DFT results

Formula & Space group & System & Theory & Remark & Result \\
\hline
MgPt$_2$Ni & I4/mmm & - & SevenNet-l3i5 (machine-learned potential) & - & formation energy -0.48 eV/atom \\
ZrCr$_5$MoP$_4$ & Amm2 & - & PBEsol+DMFT & - & largest lasting moment of a d shell in the paramagnet 0.839 μB; largest instantaneous moment of a d shell 2.123 μB; mass enhancement of the quasiparticles 1.601 \\
CdZn$_2$Se$_3$ & Cc & - & r2SCAN+D4 & - & volume 24.3 Å³/atom \\
MgCd3Zn2Te2Se4 & Cm & - & MACE-MPA-0 (machine-learned potential) & - & transverse speed of sound in a polycrystal 1.792 km/s; elastic Debye temperature 193.5 K \\
Y2Co2Ga & P4/mbm & - & r²SCAN & doubtful: it relaxed to a cell whose proportions differ from the given one's by over 8% & longitudinal speed of sound in a polycrystal 4.140 km/s; transverse speed of sound in a polycrystal 2.114 km/s; elastic Debye temperature 263.5 K \\
ordered WAl$_{0.5}$In$_{0.5}$O$_4$ & C2/c & - & AM05 & doubtful: it includes the strain energy of another functional's geometry & energy of mixing from WAlO4 and WInO4 in the I41/a structure 27.33 meV/atom \\
TiNb2Ru3 & P-3m1 & (11-20) surface, 8.8 Å film & GGA-PBEsol & doubtful & density of states within about 0.2 eV of the Fermi level 0.644 states/eV per atom \\
ordered In$_{0.25}$Ga$_{0.25}$Al$_{0.5}$Sb & I$\bar{4}$ & Pb-for-In substitution, site fraction 1/5 & BEEF-vdW & doubtful: it includes the strain energy of another functional's geometry & substitution energy 0.87 eV \\